Simulation summary

N2O adsorption on fluorinated bixbyite In2O3(111), bridging F coverage 3.4 nm⁻², coverage 0.56 per nm², intact / RPBE-D3//r2SCAN+rVV10 (remark: not checked against measurements) / adsorption energy, negative when adsorption is favourable -0.25 eV
monoclinic HfO2, Ta on the Hf site paired with S on the O site, charge -1, spin 1, on the O site with 3 Hf at a mean 2.08 Å, about C1 symmetry, nucleus: Hf with 6 O at 2.04 to 2.34 Å and 1 S at 2.37 Å, 4.41 Å from the atom with the most spin / DD-PBE0 on HSE06 geometries (remark: hardly checked against measurements for such a metal; the isotropic part lacks core polarization) / isotropic hyperfine coupling constant of ¹⁷⁷Hf 10.7 MHz / ¹⁷⁷Hf dipolar HFC A_dip (A∥ = A_iso + 2A_dip) 0.57 MHz
Ti(N(CH3)2)2Cp adsorbed on Si/Ti-terminated C54-TiSi2(131) (axes a < b < c) / rev-vdW-DF2 / net Bader charge of the adsorbate -0.06 e / Δφ on adsorption at 1.84 nm² per adsorbate -0.63 eV / largest harmonic frequency of the adsorbed species 3159 1/cm
CH3O on the (0001) surface of ruthenium precovered with 9.8 oxygen atoms per nm², 1.02 nm² cell / rev-vdW-DF2 (remark: this method missed its lab check on clean surfaces) / formation energy relative to CH4(g), H2O(g) and H2(g) 0.65 eV / coverage-induced change in adsorption energy from the clean surface (positive if weaker) 0.31 eV
bare tetragonal SrTiO3(001), TiO2-ended, ordered monolayer of the sulfonic acid C4H10O3S (R-SO3H → RSO3* + H*, R = butyl, H* on a surface anion), 2.2 molecules per nm², 2 per cell / BEEF-vdW on rev-vdW-DF2 geometries (remark: this kind of calculation missed its lab check; such changes were mostly too negative) / coating-induced work function change Δφ from the vacuum level shift under flat-band conditions -0.04 eV
a-Ga2O3, O atom (bonded to 3 Ga; 3.80 Å from the defect) at an O vacancy holding two H (charge 0; as two H on metals; the missing O was bonded to 3 Ga; nearest metals Ga at 1.6 Å, Ga at 2.0 Å, Ga at 2.1 Å, Ga at 3.0 Å and Ga at 3.6 Å) / HSE06 on r2SCAN geometries (remark: such values missed their lab check; a learned potential made the glass) / oxygen-17 quadrupolar coupling C_Q 5.47 MHz
stibnite Sb2S3 [Pnma], Mo on Sb's site, on the 4c site with 5 S neighbours at a mean 2.70 Å / hybrid DFT (HSE06) (remark: the carriers may be the host's own; a further charge may be stable) / minimum stable charge state -2 e
H-covered GaN(0001), band of the Ga-H stretch of GaH bonded to three N (2 modes per cell) at the reacting site before the step H* + H* → H2(g) (at two neighbouring top atoms (Ga-H and Ga-H); with H on three top atoms in four), 1.0 nm² cell / rev-vdW-DF2 / average length of the stretching bonds 1.559 Å
amorphous MgSiO3, reaction Mg-O + NH3 → Mg-NH2 + H-O of one molecule with one Mg-O bond, at one 2.09 Å bond picked as typical, with the attacked Mg bonded to 5 O, and the leaving O to 1 Si and 3 Mg at angles of 91°, 95° and 104° to the bond / r2SCAN on r2SCAN+rVV10 geometries (remark: barely checked against measurements; a learned potential made the glass; other bonds change too; probably about 0.2 eV too low, to judge by coupled cluster on molecules; the search is unsure in glasses with a metal; a higher saddle may lie on the way) / barrier height ΔE‡ relative to the infinitely separated molecule and glass 2.70 eV
low-density amorphous structure of InGaZnO4 at 5.24 grams per cubic centimetre, Zn atom (neighbours O at 1.95, 1.96 and 1.97 Å; nearest metal Zn at 2.79 Å; 2.14 Å from the defect) at an O vacancy with one H 3.8 Å away (charge 0; as H on metal; the missing O was bonded to 1 In and 2 Zn; the metals nearest to the vacant site are Zn at 1.8 Å, In at 1.9 Å, Zn at 2.1 Å, Zn at 2.5 Å and Zn at 3.2 Å) / DFT (r2SCAN) (remark: not checked against measurements; a learned potential made the glass; the isotropic part lacks core polarization; this form is never the stable one in HSE06) / ⁶⁷Zn isotropic hyperfine parameter A_iso 32.8 MHz / ⁶⁷Zn hyperfine tensor eigenvalue closest to zero 27.1 MHz / intermediate-magnitude principal value of the ⁶⁷Zn hyperfine tensor 29.9 MHz / principal value of A(⁶⁷Zn) with the largest magnitude 41.5 MHz
2H-WS2, W vacancy defect, net spin 2 μB at charge -2 and 1 μB at charge -3 / HISS (remark: the spin is unsure; an unsure charge correction; such values missed their lab check) / relaxation energy in charge state -2, from the equilibrium geometry of charge state -3 0.04 eV / Huang-Rhys parameter for charge state -2, from the relaxed geometry of charge state -3 2.4 / effective mode energy in charge state -2, one-dimensional -2/-3 configuration coordinate 18 meV / relaxation energy in charge state -3, from the equilibrium geometry of charge state -2 0.04 eV / Huang-Rhys parameter for charge state -3, from the relaxed geometry of charge state -2 2.4 / effective mode energy in charge state -3, one-dimensional -2/-3 configuration coordinate 17 meV
B_Si–H complex near the SiO2/Si(001) interface (model 3), 7.7 Å into the Si from interface 1 / DFT (r2SCAN) (remark: one site in one model; not checked against measurements) / binding energy ΔEb at EF − EV(Si) = 0 (reference: H interstitial 8.3 Å into the Si, positive for a bound state) 0.90 eV / binding energy Eb vs. H_i located 8.3 Å into the Si (EF at mid-gap of Si, positive = bound) 0.90 eV / energy cost of moving the bound H to an interstitial site 8.3 Å into the Si when the Fermi level lies at the Si conduction band minimum (CBM) 0.47 eV
Pt(111) (clean surface), C atom (in C12H9Co2O6; bonded to 3 H and C; one of 3 alike) of reacted dicobalt hexacarbonyl tert-butylacetylene (split into C12H9Co2O6 (on Pt) and H (on Pt)), coverage 0.94 per nm² / r2SCAN+rVV10 (remark: other products may be lower) / bond length d(C-H) 1.09 Å / bond distance R(C–C) 1.54 Å / height relative to the topmost heavy atom of the surface before adsorption 4.2 Å
ZnTe [#216], in tension along [100], other stresses relaxed / DFT (r2SCAN) (remark: past the first instability in r2SCAN) / true stress at 45% elongation 16.8 GPa / true stress at 47.5% elongation 16.2 GPa
reaction Al(EtCp)(CH3)* → Al(EtCp)* + CH3* on Al/Ru-terminated RuAl(110) / RPBE//rev-vdW-DF2 (remark: an adsorbate's ring lies on the surface, and has nearly left its metal) / intrinsic activation energy of the surface step, from the adsorbed reactant 0.75 eV
HfZrO4 [Pc], Co on Hf's site, polar orthorhombic phase, Hf and Zr in alternate (001) planes, charge 0, spin 5/2, about C1 symmetry, nucleus: Zr with 7 O at 2.05 to 2.29 Å, 3.65 Å from the atom with the most spin / DD-PBE0 on HSE06 geometries (remark: not checked against measurements; a lower, rearranged state exists) / ⁹¹Zr quadrupole coupling constant CQ 20.9 MHz
alpha-quartz SiO2, Na at an interstitial site paired with Al on the Si site, charge +1, spin 1/2, about C1 symmetry, nucleus: Si with 4 O at 1.60 to 1.62 Å, 3.57 Å from the atom with the most spin / r2SCAN on HSE06 geometries (remark: HSE06, which gave the structure, may spread the hole too far) / Voronoi atomic spin population ρ -0.002 electrons
amorphous phase of In-Ga-Zn-O with 2:3:1 cation stoichiometry, Ga atom (bonded to 5 O; to 4 O without the defect; 2.72 Å from the defect) at interstitial H (charge +1; as a hydroxyl; nearest metals Ga at 2.4 Å, Ga at 2.7 Å, Ga at 2.7 Å, Ga at 3.4 Å and In at 3.5 Å) / DFT (r2SCAN) (remark: such values missed their lab check; a learned potential made the glass) / C_Q(⁷¹Ga) 24.2 MHz / EFG asymmetry parameter η 0.23
gas-phase protolysis Co(acac)2 + HN(CH3)2 → Co(N(CH3)2)(acac) + Hacac, Hacac: acetylacetone (enol), acac: acetylacetonate / r2SCAN-D4//ωB97X-D3(BJ) (remark: the same calculation in ωB97M-V missed its lab check on transition metals' reaction enthalpies) / H(products) − H(reactants) at 298 K 137.4 kJ/mol
fluorinated anatase TiO2(101), with 10.3 F per nm², top Ti atom (originally bonded to 4 O and 2 F) carrying 1 HCOO (the surface has 1 F fewer), 1.16 nm² cell / r2SCAN+rVV10 / QTAIM charge of the Ti atom 2.40 e / Q_Bader(ligands, total) -0.60 e / Δz of the Ti atom (positive outward) 0.01 Å / bond length from the Ti atom to its nearest bonded surface atom 1.94 Å / number of remaining Ti–surface bonds 4
AlN(10-10) surface with one OH on every surface Al atom and one H on every surface N atom, etch step *Al + *NH + HF(g) + HF(g) → *Al-F + *NH-H + HF(g) (HF splitting its H-F bond over Al and NH, with a second HF as the proton's relay), 0.93 nm² cell / r2SCAN+rVV10 (remark: not checked against measurements; the surface is metastable, as it has a lower form) / coadsorption energy E_coads of both reactant molecules (negative = bound) -1.62 eV
a-InGaO (In:Ga = 1:1), O atom (bonded to 1 In and 2 Ga; 3.36 Å from the defect) at interstitial H (charge +1; as a hydroxyl; nearest metals Ga at 2.5 Å, In at 2.7 Å, In at 2.7 Å, Ga at 2.8 Å and In at 3.1 Å) / DFT (r2SCAN) (remark: such values missed their lab check; a learned potential made the glass) / oxygen-17 quadrupolar coupling C_Q 4.83 MHz / EFG asymmetry parameter η 0.50
ligand-exchange pathway from MoO2F2 + SiH(CH3)3 to MoH(O)2F + SiF(CH3)3 in the gas phase / r2SCAN-D4//ωB97X-D3(BJ) (remark: not checked against measurements) / H(products) − H(reactants) at 298 K -16.6 kJ/mol
substitutional silicon (Si_Al) near the interface in an amorphous Al2O3-on-InGa3Zn2O8 stack, both layers amorphous, 5.0 Å into the amorphous Al2O3 from interface 2, at a site bonded to 5 O, Fermi level at the VBM of amorphous InGa3Zn2O8, against Si and fcc Al / hybrid DFT (HSE06) (remark: one site in one model; a hybrid's energy for a metal is a doubtful reference; not checked against measurements) / formation energy (q = +1) -1.22 eV